Computed values

1. SrZn$_4$Ge$_3$ (P4/mmm, tetragonal): MS-PBEl calculated E$_g$ 0.00 eV